Simulation summary

Hf₂N₂O [No. 12], (1 0 0)-oriented surface, 4.4-Å-thick slab by DFT (r2SCAN) → surface energy γ 2.09 J m⁻²
Ir3Ni [P-6m2], (11-20) surface, 8.1 Å film by BLYP (remark: doubtful: it includes the strain energy of another functional's geometry) → surface energy γ 2.41 J m⁻²
RbNa2Bi [Fm-3m], (110) surface, 14.1 Å film by HISS → calculated min. direct gap 0.458 eV
intermetallic LaHg₂, thin film exposing the (11-20) face, ≈8 Å thick, Hg → Ga substitution at the outermost Hg sites by DFT (LDA) → density of states within about 0.2 eV of the Fermi energy 0.902 states/eV per atom
titanium telluride (TiTe₄) [No. 124], (1 1 0)-oriented surface, 9.1-Å-thick slab by DFT-PBEsol → electron affinity χ 4.39 eV
Na3Ba3AsSb2 [P-62m] by revTPSS → mh* (harmonic average over directions) 0.261 m_e
hafnium nitride (Hf₃N) [No. 167], (11-20)-oriented surface, 11.0-Å-thick slab by HSE12s → density of states within about 0.2 eV of the Fermi energy 0.594 states/eV per atom
intermetallic Hf₅In [No. 189], (10-10)-oriented surface, 18.8-Å-thick slab by DFT (r2SCAN) → surface energy γ 2.22 J m⁻²
MgS2 [Pa-3], (001) surface, 15.2 Å film by DFT-PBEsol → calculated min. direct gap 2.428 eV
uranium antimonide (USb) [No. 221], (1 1 0)-oriented surface, 10.4-Å-thick slab by DFT (LDA) → magnetic moment per atom 1.34 μB/atom
intermetallic Sc₆Zn₅Sn [No. 65], (0 1 0)-oriented surface, 14.2-Å-thick slab by r²SCAN+rVV10 → calculated Eg 0.00 eV
magnesium cadmium zinc oxide (Mg₃CdZn₃O₇) [No. 8], neutral O self-interstitial, simulation box of 28 atoms by DFT (r2SCAN) → greatest distance moved by any host atom 0.795 angstrom
Zr3TaS8 [R-3m], neutral S vacancy (next to 1 Ta and 2 Zr), 24-atom cell, from the pure elements by optB88-vdW (remark: doubtful: it includes the strain energy of another functional's geometry) → E_form 4.09 eV
KBaCoH6 [F-43m], Eu substituting for K, 1 in 8 by DFT-PBEsol (remark: doubtful) → total spin moment ms of the cell 7.25 Bohr magnetons, largest single-site spin moment (m_max) 6.723 Bohr magnetons
VO2 [I4/m], (101) surface, 8.1 Å film by DFT (LDA) → calculated Eg 0.00 eV; vs lab value: bulk VO2 (phase not stated): band gap 0.6 eV (insulating phase)
intermetallic Au₅Ag₄Al [No. 123], (1 1 0)-oriented surface, 8.3-Å-thick slab by hybrid DFT (HSE06) → calculated Eg 0.00 eV
silicon monotelluride (SiTe) [No. 36], two-dimensional crystal, 1L by r²SCAN+D4 → valence band maximum below the vacuum level 4.61 eV
Zr5SeO7 [R3m] by MACE-MPA-0 (machine-learned potential) (remark: doubtful: it relaxed to a cell whose proportions differ from the given one's by over 8%) → heat of formation -2.77 eV per atom
lithium magnesium scandium telluride (LiMg₂ScTe₄) [No. 42] by hybrid DFT (HSE06) → calculated Eg 3.05 eV
TiW2NbO8 [Cmmm], (100) surface, 10.1 Å film by HISS+SOC (remark: doubtful: it includes the strain energy of another functional's geometry) → surface energy γ 1.16 J m⁻²
intermetallic La₃PdZn [No. 12], (1 1 0)-oriented surface, 10.4-Å-thick slab by hybrid DFT (HSE06) → calculated Eg 0.00 eV
intermetallic Pt₂Al [No. 62] by hybrid DFT (HSE06) → compression modulus 224 GPa
intermetallic SrIn₆Ga₂ [No. 123], neutral H interstitial, simulation box of 36 atoms by DFT-PBEsol → density of states within about 0.4 eV of the Fermi energy 0.418 states/eV per atom
intermetallic NbV₂Ga₂, thin film exposing the (001) face, approximately 10 Å in thickness, {110}-oriented in the parent tetragonal frame, titanium in place of the outermost vanadium by DFT-PBEsol → mean nearest-neighbour distance 2.612 angstrom, thickness between the outermost atoms 8.469 angstrom, distance from a substituted site to the nearest host atom in the film 2.595 angstrom
Cs₂SnBrI₃ [No. 71], (1 0 0)-oriented surface, 8.6-Å-thick slab by DFT (r2SCAN) → calculated Eg 1.51 eV
cadmium zinc sulfide (Cd₃Zn₂S₅) [No. 5], (1 0 0)-oriented surface, 8.9-Å-thick slab by DFT (LDA) (remark: doubtful: it includes the strain energy of another functional's geometry) → surface energy γ 1.06 J m⁻²
Sn₄Ge₄SeSTe₆ [No. 6] by PET-OMat-S (machine-learned potential) → compression modulus 29 GPa
YCu4Ga [Cmmm], neutral Y vacancy, 36-atom cell, from the pure elements by DFT (r2SCAN) → E_form 3.62 eV
intermetallic Y₅Cu₄Ga [No. 123], (1 1 0)-oriented surface, 4.9-Å-thick slab by hybrid DFT (HSE06) → workfunction 3.24 eV
intermetallic BaCaLa [No. 129], neutral La vacancy defect, 24-atom simulation cell, with respect to the elemental phases by DFT-PBEsol → E_form 1.53 eV
niobium sulfide (Nb₂S) [No. 129], (1 0 0)-oriented surface, 8.3-Å-thick slab by MVS → density of states within about 0.2 eV of the Fermi energy 0.568 states/eV per atom
WRh3 [P63/mmc], Cr substituting for W, 1 in 6 by hybrid DFT (HSE06) → density of states within about 0.4 eV of the Fermi energy 0.521 states/eV per atom, spin polarization near the Fermi level 6.74 %, total spin moment ms of the cell 2.548 Bohr magnetons, largest single-site spin moment (m_max) 3.263 Bohr magnetons